Calculated properties

H3IRb4 (Pm-3m, no. 221)
functional: PET-OMAD-S (machine-learned potential)
cell volume per atom: 36.9 Å3/atom

Nb2P3 (P-6m2, no. 187)
functional: hybrid DFT (HSE06)
remark: doubtful: it includes the strain energy of another functional's geometry
formation enthalpy: -0.83 eV/atom